| Crystal | Case | Theory | Remark | Lower limit of log10 of the uptake rate on Cu(111) over that on hydroxylated cristobalite (150 °C) | Lower limit of log10 of the uptake rate on Cu(111) over that on hydroxylated cristobalite (250 °C) | Lower limit of log10 of the uptake rate on Cu(111) over that on hydroxylated cristobalite (350 °C) | Upper limit of log10 of the uptake rate on Cu(111) over that on hydroxylated cristobalite (150 °C) | Upper limit of log10 of the uptake rate on Cu(111) over that on hydroxylated cristobalite (250 °C) | Upper limit of log10 of the uptake rate on Cu(111) over that on hydroxylated cristobalite (350 °C) |
|---|---|---|---|---|---|---|---|---|---|
| bare Cu(111) versus α-cristobalite SiO2(101) with 4.9 single silanols per nm² | initial uptake of HfCl4 with no inhibitor, precursor at 10 Pa | transition-state theory on r2SCAN+rVV10 (no better than guessing on published processes) | this method missed its lab check on sticking probabilities; first steps on ideal surfaces, not a film's selectivity; the limits are for a further step that takes 1 s or no time; this approach missed its lab check on selectivity; uptake on hydroxylated cristobalite may be too high | -3.0 | -5.5 | -7.2 | 0.0 | 0.0 | 0.0 |